Simulation summary

Task: estimate the HSE06 on r²SCAN geometries result for an In atom (bonded to 4 O; to 5 O without the defect; 2.46 Å from the defect) at an O vacancy (charge 0; the missing O was bonded to 1 In, 2 Ga and 1 Zn; nearest metals Zn at 1.7 Å, Ga at 1.8 Å, Ga at 1.9 Å, In at 2.5 Å and Zn at 3.7 Å) in a-InGaZnO$_{4}$ (low density, 5.24 g/cc) (remark: such values missed their lab check, which had only other elements; a learned potential made the glass).
Answer: quadrupole coupling C_Q of ¹¹⁵In 304 MHz

Task: estimate the HSE06 ΔSCF on r²SCAN+rVV10 geometries result for an Al atom (bonded to 2 C and Cl, and to F of the surface) of intact adsorbed AlMe2Cl on α-cristobalite SiO2(101) with 4.9 F per nm² (coverage 0.61 per nm²) (remark: not checked against measurements).
Answer: core-level Al 2p3/2 binding-energy shift (relative to Al bonded to 2 C and Cl in gaseous AlMe2Cl) -0.78 eV

Q: What does r2SCAN give for SnO$_{2}$ (tetragonal, P42/mnm) with 6.25% P occupancy of the Sn site (1.7×10²¹ cm⁻³) (periodic array of neutral dopants, at the undoped r2SCAN lattice, no spin-orbit coupling) (remark: the same calculation in HSE06 missed its lab check)?
A: The calculated change in the band gap (undoped host with as many electrons in jellium) is -0.012 eV, the rise of the absorption edge (undoped host with as many electrons in jellium) is 1.813 eV, the optical effective mass (undoped host with as many electrons in jellium) is 0.453 m_e and the unscreened plasma energy (undoped host with as many electrons in jellium) is 2.29 eV.

Q: What does RPBE give for an ordered alloy formed by replacing 1 out of every 8 Si atoms with Sn in Si (Fd-3m, no. 227) (neutral Si7Sn cell of symmetry P-43m, in shear on (111) along [11-2], other stresses relaxed)?
A: The true shear stress (at 1.4% shear strain) is 0.64 GPa, the true shear stress (at 3.5% shear strain) is 1.57 GPa, the true shear stress (at 7% shear strain) is 2.95 GPa, the true shear stress (at 10.5% shear strain) is 4.08 GPa, the true shear stress (at 14% shear strain) is 4.96 GPa and the true shear stress (at 17.5% shear strain) is 5.58 GPa.

Task: estimate the LAK on r²SCAN geometries result for an In atom (bonded to 6 O at 2.10 to 2.26 Å) in amorphous In-Ga oxide (In:Ga = 1:1) (defect-free, quenched sample 1) (remark: such values missed their lab check, which had only other elements; a learned potential made the glass).
Answer: quadrupole coupling C_Q of ¹¹⁵In 214 MHz

Task: estimate the r²SCAN+rVV10//rev-vdW-DF2 result for P adatom layer on the (111) face of nickel (0.85 nm² cell) (remark: not checked against measurements).
Answer: mean formation energy per adsorbate (1.2 per nm², against PH3(g) and H2(g)) -1.59 eV, mean formation energy per adsorbate (4.7 per nm², against PH3(g) and H2(g)) -1.59 eV, mean formation energy per adsorbate (7.1 per nm², against PH3(g) and H2(g)) -1.49 eV, mean formation energy per adsorbate (9.4 per nm², against PH3(g) and H2(g)) -1.36 eV, mean formation energy per adsorbate (11.8 per nm², against PH3(g) and H2(g)) -1.24 eV and mean formation energy per adsorbate (14.2 per nm², against PH3(g) and H2(g)) -1.08 eV

Task: estimate the HSE06 result for the Cu$_{\mathrm{Al}}$ defect in corundum (Al$_{2}$O$_{3}$) (charge 0, spin 1, about C3 symmetry, nucleus: O with 3 Al at 1.84 to 1.95 Å and 1 Cu at 1.93 Å, 1.93 Å from the atom with the most spin, mean of 3 alike).
Answer: isotropic ¹⁷O hyperfine coupling a -27.2 MHz, axial ¹⁷O hyperfine coupling b (A∥ = a + 2b) -13.0 MHz, quadrupole coupling eQVzz/h of ¹⁷O -3.59 MHz, field-gradient asymmetry η 0.87, net spin on the atom (in its Voronoi cell) 0.139 electrons and net s spin on the atom (in its PAW sphere) 0.007 electrons

Task: estimate the transition-state theory on optB88-vdW//r²SCAN+rVV10 result for the reaction MoCl5 → MoCl4* + Cl* at a full inhibitor layer of tris(dimethylamino)(methyl)silane (bound by SiMe(NMe2)3 → SiC5H15N2* + C2H6N*; 1.3 per nm²), less one molecule per cell, on clean (110) surface of molybdenum (1.54 nm² cell, gas at 10 Pa) (remark: not checked against measurements; an upper limit; with estimated vibrations).
Answer: log10 of the reaction probability per collision (400 °C) 0.0

Task: estimate the PBEsol ΔSCF on r²SCAN+rVV10 geometries result for a surface Hf atom (bonded to 6 O, and to O of the adsorbate; 1.3 Å below the adsorbate-free surface's top heavy atom) beside the adsorbed product of the step MoO2Cl2 → MoO2Cl* + Cl* on bare monoclinic HfO2(-111) (coverage 0.76 per nm²) (remark: its lab check passed, but had no case like this; the product may have lower forms; less sure for a transition metal in a compound).
Answer: core-level Hf 4f7/2 binding-energy shift (relative to the substrate's own line) 0.21 eV

Q: What does ωB97X-D3(BJ) give for the gas-phase protolysis BCl3 + CH3CH(CH3)OH → BCl2OCH(CH3)2 + HCl?
A: The activation entropy at 298 K and 1 bar (from separated reactants, singlet path) is -169.3 J/(mol K) and the zero-point contribution to the activation enthalpy (from separated reactants, singlet path) is -7.1 kJ/mol.

Q: What does optB88-vdW//rev-vdW-DF2 give for the reaction SiHF* → SiH* + F* on Ir(211) (remark: the same calculation in rev-vdW-DF2 missed its lab check)?
A: The activation barrier from the adsorbed reactant is 1.11 eV.

Task: estimate the rev-vdW-DF2//r²SCAN+rVV10 result for the reaction H(g) → H(surface) on (10-10) face of wurtzite-phase ZnO, initially adsorbate-free, following hydrogen uptake of 4.5 atoms/nm² (1.34 nm² cell) (remark: not checked against measurements).
Answer: mean reaction energy (from zero up to this coverage) -2.67 eV

Q: What does harmonic transition-state theory on rev-vdW-DF2 give for the reaction RuO(hfac)* → RuO* + hfac* on Ru(0001) (hfac: hexafluoroacetylacetonate) (remark: this method missed its lab check on barriers)?
A: The log10 of the forward rate constant in s⁻¹ (200 °C) is 5.2, the log10 of the forward rate constant in s⁻¹ (300 °C) is 6.6, the log10 of the forward rate constant in s⁻¹ (400 °C) is 7.5 and the log10 of the backward rate constant in s⁻¹ (300 °C, per site at unit coverages) is 6.9.

Q: What does HSE06 on r²SCAN+rVV10 geometries give for zb-AlN:Cr with Cr on 4.17% of cation sites (stress-free, one quasi-random Al46Cr2N48 cell) (remark: not checked against measurements)?
A: The energy relative to the wurtzite phase is 54.5 meV per formula unit.

Q: What does RPBE + Boltzmann transport with electron-phonon scattering give for L21 Au$_{2}$InY (remark: the same calculation in r2SCAN missed its lab check)?
A: The phonon-limited resistivity at 295 K is 19.3 μΩ cm and the electron mean free path at 295 K, as ρλ over the phonon-limited resistivity is 6.12 nm.

Q: What does r²SCAN+rVV10 give for the reaction MoOCl4 → MoOCl3* + Cl* on clean (0001) surface of cobalt (0.84 nm² cell) (remark: its electronic state is in doubt)?
A: The Mo-Cl distance at the transition state (a bond that the reaction breaks) is 3.15 Å and the lower bound on the transition state's imaginary frequency is 99 cm-1.

Task: estimate the ωB97M-V//ωB97X-D3(BJ) result for the dipolar dissociation (DD) channel e⁻ + CFI$_{3}$ → F⁻ + [CI$_{3}$]⁺ + e⁻ (gas phase) (remark: not checked against measurements).
Answer: thermochemical threshold energy at 0 K 8.47 eV

Task: estimate the HSE06 result for the Te$_{\mathrm{O}}$ defect in monoclinic O$_{2}$Zr (P2$_{1}$/c, no. 14) (on the O site with 4 Zr neighbours at a mean 2.21 Å, net spin 1 μB at charge +3 and 0 μB at charge +2, in a metastable form at charge +2) (remark: it has rearranged away from the named sites; one charge is never the lowest (negative U); such values missed their lab check).
Answer: emission width at 0 K (electron capture at charge +3) 0.54 eV

Q: What does r2SCAN give for ZnO (P63mc) with Nb on 6.25% of the Zn sites (2.6×10²¹ cm⁻³) (periodic array of neutral dopants, at the undoped r2SCAN lattice, no spin-orbit coupling) (remark: the same calculation in HSE06 missed its lab check)?
A: The rise of the absorption edge (undoped host with as many electrons in rigid bands) is 1.998 eV, the optical effective mass (undoped host with as many electrons in rigid bands) is 0.584 m_e and the unscreened plasma energy (undoped host with as many electrons in rigid bands) is 2.50 eV.

Task: estimate the optB88-vdW//rev-vdW-DF2 result for SiH$_{2}$ adsorbed on the Si-terminated NbSi$_{2}$(10-12) surface (remark: the same calculation in rev-vdW-DF2 missed its lab check).
Answer: formation energy (against SiH4(g) and H2(g)) -0.66 eV

Task: estimate the r2SCAN result for the asymmetric 22.6° grain boundary (13 -11 3)/(7 13 -9) (Σ13) in fcc Cu.
Answer: excess volume per area 0.20 Å and shortest Cu-Cu distance 2.30 Å

Q: What does rev-vdW-DF2 give for a bilayer of α-In2Se3-type Ga2Se3 (fourfold side down) on α-In2Se3-type Ga2Se3 (fourfold side up) sliding from AcBbA BcCaB to AcBbA CaAbC stacking (sites lettered from the bottom, anions in capitals) (remark: not checked against measurements; sensitive to the choice of valence shells; a change to the β form may be easier than sliding)?
A: The sliding barrier is 15.51 meV per unit cell and the sliding barrier per area is 1.235 meV/Å².

Task: estimate the ωB97X-D3(BJ) result for gaseous SiCpCl3⁺ (doublet, cation of: trichloro(cyclopentadienyl)silane).
Answer: largest Cl-Si-Cp angle 117 degrees

Task: estimate the r2SCAN result for Mn solute at the CSL-matched Cu(111)‖Ti(0001) interface (substituting on the most open Cu site, one solute atom per 0.66 nm², matched at 4:3 surface cells, rotated by 30°, Ti strained by -0.6% and -0.6%) (remark: not checked against measurements; an idealized interface, with no sites tried inside the Ti).
Answer: segregation energy from a substitutional site in bulk Cu (negative if bound) 0.02 eV

Q: What does HSE06 on r²SCAN+rVV10 geometries give for w-Al$_{0.75}$Sc$_{0.25}$N:Ga with Ga at 8.33% of cation sites ((0001) film at -1% biaxial strain, one quasi-random Al32Sc12Ga4N48 cell, uniform polarization reversal through the layered hexagonal structure)?
A: The calculated band gap (at the transition state) is 2.95 eV.

Task: estimate the scalar-relativistic r²SCAN result for the Si–Cu pair (neutral atoms, isolated) (lowest electronic state found, head-on collision, by centre-of-mass energy) (remark: not checked against measurements).
Answer: distance of closest approach (at 1 eV) 1.607 Å, distance of closest approach (at 3 eV) 1.522 Å, distance of closest approach (at 10 eV) 1.340 Å, distance of closest approach (at 30 eV) 1.119 Å, distance of closest approach (at 100 eV) 0.879 Å and distance of closest approach (at 300 eV) 0.680 Å

Task: estimate the optB88-vdW//rev-vdW-DF2 result for CH3C(CH2)CH3 adsorbed on Rh(111) (remark: the same calculation in rev-vdW-DF2 missed its lab check).
Answer: adsorption energy (negative if bound) -1.22 eV and formation energy (against CH4(g) and H2(g)) 2.05 eV

Task: estimate the LDA result for ZrO$_{2}$ with the monoclinic P21/c structure and dual cation substitution by La (6.25%) and Nb (6.25%) (stress-free, one quasi-random Zr28La2Nb2O64 cell) (remark: not checked against measurements).
Answer: shortest edge of the pseudocubic cell 5.112 Å, middle edge of the pseudocubic cell 5.213 Å and longest edge of the pseudocubic cell 5.246 Å

Q: What does PBEsol (partly with r²SCAN force constants) + T-matrix and Boltzmann transport give for the Ge$_{\mathrm{Al}}$ defect in B3 AlAs (charge +1, no free-carrier scattering, 1e20 defects/cm³) (remark: the same calculation in r2SCAN missed its lab check on dopants that give free carriers)?
A: The lattice thermal conductivity at 300 K (with only the defect's mass change) is 49.9 W/(m K).

Q: What does r²SCAN+rVV10 give for the reaction Hf(OiPr)4 → C12H27HfO4* + H* (by C-H scission; Hf(OiPr)4 = tetraisopropoxohafnium) on clean (110) surface of tungsten (1.48 nm² cell) (remark: this method missed its lab check on barriers)?
A: The activation barrier (from the adsorbed state) is 0.65 eV and the transition-state energy (relative to the separated reactants) is -3.35 eV.

Task: estimate the r²SCAN ΔSCF result for a Zn atom (neighbours O at 1.88, 1.97, 1.98 and 2.05 Å; nearest metal Zn at 2.78 Å) in amorphous mixed oxide of indium, gallium and zinc in the atomic proportions 3:1:2 (defect-free, quenched sample 2) (remark: not checked against measurements; a learned potential made the glass).
Answer: core-level Zn 2p binding-energy shift (relative to its element's mean in the defect-free film) -0.07 eV

Q: What does B3LYP-D4/C-PCM with no outer waters give for Pd(C$_{6}$H$_{5}$N$_{3}$)(H$_{2}$O)$_{3}$²⁺ (aq) (square planar, singlet, ligand bound by 1 ring N, protonated at ring N; ligand, in any protonation state: benzotriazole)?
A: The bond length from Pd to the ligand's ring N is 1.978 Å, the shortest bond length from Pd to water is 2.051 Å and the longest bond length from Pd to water is 2.070 Å.